Computed values

Within r2SCAN, NbPtZn [P63/mmc] is found to have a cell volume per atom of 15.3 Å³/atom.
RbAmTe4 [P4/nbm] was studied in r2SCAN+rVV10, where its cell volume per atom equals 35.9 Å³/atom.